## monoclinic YAg$_5$Al$_7$ (space group C2, #5), neutral vacancy on the silver sublattice (V$_\text{Ag}$) (next to 4 Ag and 6 Al), 26-atom cell, chemical potentials of the pure elements
DFT-r2SCAN results
formation energy: 0.67 eV

## monoclinic YSc$_4$AlN$_6$ (space group P2/m, #10), neutral vacancy on the nitrogen sublattice (V$_\text{N}$) (site 4 of 4), 24-atom cell, chemical potentials of the pure elements
DFT-r2SCAN results
formation energy: 4.27 eV

## tetragonal Ag$_9$In$_2$Bi (space group P4/mmm, #123), neutral interstitial indium (In$_\text{i}$), 24-atom cell, chemical potentials of the pure elements
DFT-HSE06 results
remark: doubtful: it includes the strain energy of another functional's geometry
formation energy: 2.33 eV

## La2AuAl7 (space group P4mm), neutral Au vacancy, 40-atom cell, from the pure elements
DFT-r2SCAN results
formation energy: 2.53 eV

## tetragonal CsO2 (space group I4/mmm), neutral N interstitial, 24-atom cell, Cs-rich
DFT-r2SCAN results
formation energy: -1.08 eV

## tetragonal ordered PtNiGe$_{0.5}$Si$_{0.5}$ (space group P4mm, #99), neutral antisite germanium on the nickel sublattice (Ge$_\text{Ni}$), 24-atom cell, chemical potentials of the pure elements
DFT-PBEsol results
formation energy: 3.36 eV

## orthorhombic Ag$_2$ZnSnS$_2$Te$_2$ (space group Fmm2, #42), neutral antisite tin on the tellurium sublattice (Sn$_\text{Te}$), 32-atom cell, chemical potentials of the pure elements
DFT-r2SCAN results
formation energy: 0.47 eV

## tetragonal Ca$_2$Ir$_4$Ga$_3$Sn (space group P$\bar{4}$m2, #115), neutral interstitial gallium (Ga$_\text{i}$), 30-atom cell, chemical potentials of the pure elements
TM results
remark: doubtful: it includes the strain energy of another functional's geometry
formation energy: 0.45 eV

## orthorhombic CsRbMgSn (space group Amm2, #38), neutral vacancy on the magnesium sublattice (V$_\text{Mg}$), 32-atom cell, chemical potentials of the pure elements
DFT-r2SCAN results
formation energy: 1.45 eV

## YNi11Si (space group C2/m), neutral Si-on-Ni antisite (next to 8 Ni and 2 Si), 26-atom cell, from the pure elements
DFT-r2SCAN results
remark: doubtful
formation energy: -0.87 eV

## tetragonal TiIr$_2$In (space group P4/mmm, #123), neutral antisite titanium on the iridium sublattice (Ti$_\text{Ir}$), 32-atom cell, chemical potentials of the pure elements
DFT-r2SCAN results
formation energy: 0.96 eV

## triclinic Ca$_4$Cu (space group P$\bar{1}$, #2), neutral boron interstitial defect (B$_\text{i}$), Cu-rich limit, 30-atom supercell
DFT-PBEsol results
formation energy: 0.88 eV

## orthorhombic TaNb$_2$W$_4$Mo (space group Pmmm, #47), neutral antisite molybdenum on the tantalum sublattice (Mo$_\text{Ta}$), 32-atom cell, chemical potentials of the pure elements
mBEEF results
remark: doubtful: it includes the strain energy of another functional's geometry
formation energy: 0.06 eV

## rhombohedral PtCu$_6$ (space group R$\bar{3}$m, #166), neutral vacancy on the copper sublattice (V$_\text{Cu}$) (site 1 of 3), Cu-rich limit, 28-atom supercell
PET-OMat-S (machine-learned potential) results
formation energy: 0.95 eV

## orthorhombic Hf$_3$MnN (space group Cmcm, #63), neutral vacancy on the hafnium sublattice (V$_\text{Hf}$) (site 1 of 2), 30-atom cell, chemical potentials of the pure elements
DFT-r2SCAN results
remark: doubtful: the cells may be in different spin or electronic states, so their differences needn't come from the stated change
formation energy: 2.29 eV

## Ba3Sc2WO9 (space group P-3m1), neutral O vacancy (next to 1 W), 30-atom cell, from the pure elements
DFT-HSE06 results
remark: doubtful: it includes the strain energy of another functional's geometry
formation energy: 6.06 eV